At the r2SCAN level, a (110)-oriented ZnAl surface [P4/mmm] (11.9 Å film) shows a density of states within about 0.2 eV of the Fermi energy of 0.357 states/eV per atom. According to LDA, a (110)-oriented PdAuSn surface [I4mm] (12.5 Å film) has a density of states within about 0.2 eV of the Fermi energy of 0.320 states/eV per atom. At the HSE06 level, a slab cut parallel to the (100) plane of CaRuSn (about 9 Å thick (on the ordered crystal's own axes)) shows a density of states within about 0.2 eV of the Fermi energy of 0.299 states/eV per atom. According to vdW-DF2, the (110) surface of Y3CoTe [P21/m] (3.5 Å film) has a density of states within about 0.2 eV of the Fermi energy of 1.122 states/eV per atom. At the optPBE-vdW level, the (100) surface of CdSnZn2Te4 [C2/m] (20.5 Å film) shows a density of states within about 0.2 eV of the Fermi energy of 0.153 states/eV per atom. At the HISS level, a slab cut parallel to the (110) plane of PdAuIn₂ (about 12 Å thick) (remark: doubtful) shows a density of states within about 0.2 eV of the Fermi energy of 0.241 states/eV per atom. At the HSEsol level, Ir₃Ga₂Al [P4/mmm] shows a density of states within about 0.2 eV of the Fermi energy of 0.198 states/eV per atom. According to r2SCAN, CuAl₅ [P4/mmm] has a density of states within about 0.2 eV of the Fermi energy of 0.349 states/eV per atom. At the PBEsol+D3(BJ) level, a (100)-oriented SrAuAs surface [I4₁md] (8.8 Å film) shows a density of states within about 0.2 eV of the Fermi energy of 0.340 states/eV per atom. At the r2SCAN+rVV10 level, 1T-tantalum carbosulfide shows a density of states within about 0.2 eV of the Fermi energy of 0.248 states/eV per atom. According to r2SCAN, MnPdTe₂ [R3m] has a density of states within about 0.2 eV of the Fermi energy of 0.441 states/eV per atom, an average v_F of 4.913 10⁵ m/s, a spin polarisation in the vicinity of the Fermi level of 24.44 % and a maximum local spin moment of 4.104 Bohr magnetons. According to LDA, a slab cut parallel to the (100) plane of tin monoarsenide (SnAs) (about 8 Å thick) has a density of states within about 0.2 eV of the Fermi energy of 0.595 states/eV per atom. According to r2SCAN, a slab cut parallel to the (110) plane of Ca₃Mg₂Al (about 11 Å thick, with La for the outermost Ca) has a density of states within about 0.2 eV of the Fermi energy of 0.819 states/eV per atom. At the r2SCAN level, a (100)-oriented CaPt₂AlGe surface [P4/nmm] (6.1 Å film) (remark: doubtful) shows a density of states within about 0.2 eV of the Fermi energy of 0.398 states/eV per atom. According to PBEsol, a (110)-oriented Fe₂Pd₃Au surface [P4/mmm] (3.9 Å film) has a density of states within about 0.2 eV of the Fermi energy of 0.918 states/eV per atom, a spin polarisation in the vicinity of the Fermi level of -63.80 % and a maximum local spin moment of 3.164 Bohr magnetons. At the HSE06 level, a (100)-oriented Nb₃MoCN₂ surface [Immm] (6.5 Å film) shows a density of states within about 0.2 eV of the Fermi energy of 0.375 states/eV per atom. According to optPBE-vdW, a (110)-oriented TaRhCoZn surface [F4̄3m] (6.4 Å film) has a density of states within about 0.2 eV of the Fermi energy of 0.707 states/eV per atom and a maximum local spin moment of 0.000 Bohr magnetons. According to LDA, a (112̄0)-oriented 3R-calcium digermanide surface (9.9 Å film) has a density of states within about 0.2 eV of the Fermi energy of 0.544 states/eV per atom. At the r2SCAN level, the (110) surface of VS [Pnma] (6.9 Å film) shows a density of states within about 0.2 eV of the Fermi energy of 0.882 states/eV per atom. According to r2SCAN, a (001)-oriented MnP-type rhodium monogermanide surface (12.9 Å film) has a density of states within about 0.2 eV of the Fermi energy of 0.439 states/eV per atom. At the r2SCAN level, a (11-20) film of BaAgSi (about 11 Å thick (on the ordered crystal's own axes)) shows a density of states within about 0.2 eV of the Fermi energy of 0.850 states/eV per atom. According to r2SCAN, CuAl₃ [R3̄m] has a density of states within about 0.2 eV of the Fermi energy of 0.348 states/eV per atom. According to r2SCAN, a (110)-oriented Ru₃CoNiAl₅ surface [P4mm] (6.3 Å film) has a density of states within about 0.2 eV of the Fermi energy of 0.708 states/eV per atom. According to r2SCAN, a (001)-oriented Sc₂CrC₂ surface [C2/m] (11.0 Å film) has a density of states within about 0.2 eV of the Fermi energy of 0.576 states/eV per atom. At the AM05 level, a (010)-oriented Ti₂Cu₃Al surface [Cmmm] (6.3 Å film) shows a density of states within about 0.2 eV of the Fermi energy of 1.075 states/eV per atom, a spin polarisation in the vicinity of the Fermi level of 2.90 % and a maximum local spin moment of 0.363 Bohr magnetons. According to rev-vdW-DF2, a 2D form of PdNb₂S₆ [C2/m] (2 layers) has a density of states within about 0.2 eV of the Fermi energy of 0.161 states/eV per atom. At the HSE03+SOC level, a (100)-oriented NiSbAs surface [Pmn2₁] (9.3 Å film) shows a density of states within about 0.2 eV of the Fermi energy of 0.329 states/eV per atom. According to WC, a (100)-oriented NbPd₄ surface [I4/m] (9.4 Å film) has a density of states within about 0.2 eV of the Fermi energy of 0.677 states/eV per atom. At the PBEsol level, SrRhZn [P4/nmm] shows a density of states within about 0.2 eV of the Fermi energy of 0.466 states/eV per atom, a G_H of 22.12 GPa, a VRH Young's modulus of 55.63 GPa, a single-crystal elastic constant C11 of 105.2 GPa, a single-crystal elastic constant C12 of 25.53 GPa and a single-crystal elastic constant C13 of 20.76 GPa. According to PBEsol, a (110)-oriented IrCo₂Ni₂Al₅ surface [P4mm] (4.1 Å film) (remark: doubtful) has a density of states within about 0.2 eV of the Fermi energy of 0.813 states/eV per atom. According to HSE12s, a (010)-oriented MoPd₂Ge₃ surface [Pmc2₁] (9.3 Å film) has a density of states within about 0.2 eV of the Fermi energy of 0.458 states/eV per atom. According to r2SCAN+SOC, a (110)-oriented ordered W₀.₅Mo₀.₅Si surface [P4mm] (13.4 Å film) has a density of states within about 0.2 eV of the Fermi energy of 0.419 states/eV per atom.